{"formula": "beta-Si3N4", "case": "C replacing N neighboring B replacing Si, charge -1, spin 1/2, on the N site with 3 Si at a mean 1.73 Å, about Cs symmetry, nucleus: N with 3 Si at 1.73 to 1.74 Å, 2.86 Å from the atom with the most spin, mean of 2 alike", "xc": "DD-PBE0 on HSE06 geometries", "isotropic hyperfine parameter A_iso of ¹⁴N [MHz]": 6.15, "¹⁴N dipolar HFCC A_dip (A∥ = A_iso + 2A_dip) [MHz]": 2.83, "¹⁴N nuclear quadrupole coupling constant [MHz]": -2.10, "atomic spin population (Voronoi partitioning) [electrons]": 0.051}